Simulation summary

Y-Cu-Al compound Y$_{2}$CuAl$_{7}$ (space group P4mm, tetragonal) | r²SCAN | colour CIELAB (L*) 82 | colour CIELAB (a*) 0.00 | colour CIELAB (b*) 1 | colour CIELAB (C*) 1
La-Al compound LaAl$_{8}$ (space group I4/mmm, tetragonal) | r²SCAN | colour CIELAB (L*) 90 | colour CIELAB (a*) 1 | colour CIELAB (b*) -1 | colour CIELAB (C*) 1
BaAg2Au4 (space group I4/mmm) | r²SCAN | colour CIELAB (L*) 82 | colour CIELAB (a*) -4 | colour CIELAB (b*) 8 | colour CIELAB (C*) 9
Rh$_{3}$Te$_{8}$ (rhodium telluride) (space group R$\bar{3}$, rhombohedral) | r²SCAN+rVV10 | colour CIELAB (L*) 76 | colour CIELAB (a*) 1 | colour CIELAB (b*) -3 | colour CIELAB (C*) 3
Ca-Ag-Zn compound Ca$_{3}$Ag$_{3}$Zn$_{8}$ (space group Immm, orthorhombic) | r²SCAN | colour CIELAB (L*) 89 | colour CIELAB (a*) -1 | colour CIELAB (b*) 5 | colour CIELAB (C*) 5
SrPt$_{2}$InGe (strontium platinum indium germanide) (space group P2$_{1}$/m, monoclinic) | r²SCAN | colour CIELAB (L*) 82 | colour CIELAB (a*) -6 | colour CIELAB (b*) 10 | colour CIELAB (C*) 12
MgNiCuIn (space group F-43m) | r²SCAN | colour CIELAB (L*) 75 | colour CIELAB (a*) -7 | colour CIELAB (b*) -16 | colour CIELAB (C*) 17
TiVMn2 (space group Fm-3m) | r²SCAN | colour CIELAB (L*) 77 | colour CIELAB (a*) -1 | colour CIELAB (b*) 3 | colour CIELAB (C*) 3
NaTa3N5 (space group Cmcm) | r²SCAN | colour CIELAB (L*) 53 | colour CIELAB (a*) 4 | colour CIELAB (b*) -13 | colour CIELAB (C*) 13
La-Mg-Ag compound LaMg$_{10}$Ag$_{2}$ (space group Fmmm, orthorhombic) | r²SCAN | colour CIELAB (L*) 88 | colour CIELAB (a*) 3 | colour CIELAB (b*) 3 | colour CIELAB (C*) 4
La-Mg-Ir compound La$_{2}$MgIr$_{2}$ (space group Immm, orthorhombic) | r²SCAN | colour CIELAB (L*) 73 | colour CIELAB (a*) 3 | colour CIELAB (b*) -2 | colour CIELAB (C*) 3
Hf6Ni16Ge7 (space group Fm-3m) | r²SCAN | colour CIELAB (L*) 79 | colour CIELAB (a*) 0.00 | colour CIELAB (b*) 6 | colour CIELAB (C*) 6
Sr-Zn-Al compound SrZn$_{2}$Al$_{3}$ (space group P6/mmm, hexagonal) | r²SCAN | colour CIELAB (L*) 85 | colour CIELAB (a*) 2 | colour CIELAB (b*) -2 | colour CIELAB (C*) 3
La-Mg-Al compound LaMg$_{3}$Al$_{2}$ (space group Immm, orthorhombic) | r²SCAN | colour CIELAB (L*) 86 | colour CIELAB (a*) -3 | colour CIELAB (b*) 2 | colour CIELAB (C*) 3
Mn$_{3}$InC (manganese indium carbide) (space group Pm$\bar{3}$m, cubic) | r²SCAN | colour CIELAB (L*) 75 | colour CIELAB (a*) 0.00 | colour CIELAB (b*) 3 | colour CIELAB (C*) 3
Ba-Mg-Sn compound BaMg$_{4}$Sn$_{2}$ (space group P4$_{2}$/mnm, tetragonal) | r²SCAN | colour CIELAB (L*) 81 | colour CIELAB (a*) -1 | colour CIELAB (b*) 1 | colour CIELAB (C*) 1
Zr-Mo-Rh compound Zr$_{3}$MoRh$_{2}$ (space group P$\bar{3}$m1, trigonal) | r²SCAN | colour CIELAB (L*) 78 | colour CIELAB (a*) 4 | colour CIELAB (b*) 0.00 | colour CIELAB (C*) 4
LaEuH$_{5}$ (lanthanum europium hydride) (space group I4$_{1}$md, tetragonal) | r²SCAN | colour CIELAB (L*) 48 | colour CIELAB (a*) 4 | colour CIELAB (b*) -5 | colour CIELAB (C*) 6
IrZnB (space group P21/m) | r²SCAN | colour CIELAB (L*) 75 | colour CIELAB (a*) -3 | colour CIELAB (b*) 6 | colour CIELAB (C*) 7
Zr2Ni3CuIn2 (space group P3m1) | r²SCAN | colour CIELAB (L*) 76 | colour CIELAB (a*) -3 | colour CIELAB (b*) 0.00 | colour CIELAB (C*) 3
Ca2Mg (space group I4/mmm) | r²SCAN | colour CIELAB (L*) 86 | colour CIELAB (a*) 3 | colour CIELAB (b*) 13 | colour CIELAB (C*) 13
La-Pt-Al compound La$_{3}$Pt$_{2}$Al$_{9}$ (space group Immm, orthorhombic) | r²SCAN | colour CIELAB (L*) 80 | colour CIELAB (a*) 1 | colour CIELAB (b*) 3 | colour CIELAB (C*) 3
NbWB$_{2}$ (niobium tungsten boride) (space group Pmc2$_{1}$, orthorhombic) | r²SCAN | colour CIELAB (L*) 77 | colour CIELAB (a*) 1 | colour CIELAB (b*) 2 | colour CIELAB (C*) 2
Ca2Cu7Zn3 (space group P2/m) | r²SCAN | colour CIELAB (L*) 89 | colour CIELAB (a*) 1 | colour CIELAB (b*) 14 | colour CIELAB (C*) 14